Simulation summary

1. reaction Ir(MeCp)(cod)* → Ir(cyclo[C(CH2)CHCHCHCH])(cod)* + H* on Ir(211) precovered with 5.5 H per nm², 1.82 nm² cell, cod: 1,5-cyclooctadiene: r²SCAN+rVV10//rev-vdW-DF2 (remark: the same calculation in rev-vdW-DF2 missed its lab check on clean surfaces' barriers; the barrier may be far too high, as the path may not begin at the reactant's lowest pose; any barrier to entering the layer is left out) apparent activation energy relative to the gas-phase reactant -3.03 eV